Calculated properties

TaVO4 (Cmmm, No. 65) was studied in rSCAN (remark: not the ground state), where its total magnetic moment per atom equals 0.00 μB/atom.
FeCo3S8 (R-3, No. 148) was studied in LAK, where its total magnetic moment per atom equals 0.25 μB/atom.